r2SCAN meta-GGA predicts that Cu2 Ga2 Ir1 Pd1 Ti2 (space group P-4m2) has a states at the Fermi level per eV per atom of its element (Ti 3d) of 1.17, a states at the Fermi level per eV per atom of its element (Ir 5d) of 0.40, a states at the Fermi level per eV per atom of its element (Pd 4d) of 0.10, a states at the Fermi level per eV per atom of its element (Cu 3d) of 0.24, a states at the Fermi level per eV per atom of its element (Ga 4s) of 0.022 and a states at the Fermi level per eV per atom of its element (Ga 4p) of 0.30.